DFT results

Crystal; Space group; Method; Result
Ir2CaBa3O9; P-3m1, #164; r2SCAN; "barium phonon band centre 98 cm-1; calcium phonon band centre 268 cm-1; iridium phonon band centre 196 cm-1; oxygen phonon band centre 386 cm-1"
MgAl2S4 (magnesium thioaluminate); R-3m, #166; r2SCAN+rVV10; "magnesium phonon band centre 251 cm-1; aluminum phonon band centre 322 cm-1; sulfur phonon band centre 257 cm-1"
YSbF8; P2_1/m, #11; r2SCAN; "yttrium phonon band centre 183 cm-1; antimony phonon band centre 250 cm-1; fluorine phonon band centre 320 cm-1"
HgCo(SCN)4 (mercury(II) tetrathiocyanatocobaltate(II)); I-4, #82; r2SCAN; "mercury phonon band centre 55 cm-1; cobalt phonon band centre 216 cm-1; carbon phonon band centre 747 cm-1; nitrogen phonon band centre 569 cm-1; sulfur phonon band centre 241 cm-1"
PbHfS3; Pnma; r2SCAN+rVV10; "lead phonon band centre 61 cm-1; hafnium phonon band centre 109 cm-1; sulfur phonon band centre 242 cm-1"
Bi2Ba5O2; P4/mmm, #123; r2SCAN+rVV10; "barium phonon band centre 79 cm-1; bismuth phonon band centre 62 cm-1; oxygen phonon band centre 242 cm-1"
CrCu2Se4; I-42m, #121; r2SCAN+rVV10; "copper phonon band centre 160 cm-1; chromium phonon band centre 313 cm-1; selenium phonon band centre 157 cm-1"
C12H10Cl2HgN2O4; P-1; r2SCAN+rVV10; "nitrogen phonon band centre 715 cm-1; hydrogen phonon band centre 1669 cm-1; mercury phonon band centre 70 cm-1; carbon phonon band centre 880 cm-1; oxygen phonon band centre 501 cm-1; chlorine phonon band centre 145 cm-1"
NiMgF4; I4_1md, #109; r2SCAN+U; "magnesium phonon band centre 346 cm-1; nickel phonon band centre 239 cm-1; fluorine phonon band centre 316 cm-1"
Al2Mg2Se5; P-3m1, #164; r2SCAN+rVV10; "magnesium phonon band centre 221 cm-1; aluminum phonon band centre 303 cm-1; selenium phonon band centre 143 cm-1"
Fe(PO4)F; C2/c; r2SCAN+U; "phonon band centre 418 cm-1; Debye characteristic temperature from the first moment of the phonon spectrum 803 K; largest gap in the phonon spectrum 325 cm-1; zero-point energy (ZPE) 77.8 meV atom⁻¹; specific heat c_v at 298 K 0.735 J/(g K)"
GeSe (germanium monoselenide); R-3m, #166; r2SCAN+rVV10; "germanium phonon band centre 141 cm-1; selenium phonon band centre 136 cm-1"